Computed values

GaN, germanium–fluorine defect pair (Ge(Ga)–Fᵢ), charge 0, Cs symmetry, local vibrational mode: the 2nd highest of 8 found about its light atoms | DFT-r2SCAN (remark: further local modes may be missing) | fractional contribution to the kinetic energy of the mode from one nitrogen atom located 2.28 Å from the defect fluorine: 0.38 | fractional contribution to the kinetic energy of the mode from one nitrogen atom located 2.30 Å from the defect fluorine: 0.26 | fractional contribution to the kinetic energy of the mode from one nitrogen atom located 2.31 Å from the defect fluorine: 0.14 | fractional contribution of the defect's fluorine atom to the kinetic energy of the mode: 0.12 | fractional contribution to the kinetic energy of the mode from one nitrogen atom located 2.43 Å from the defect fluorine: 0.02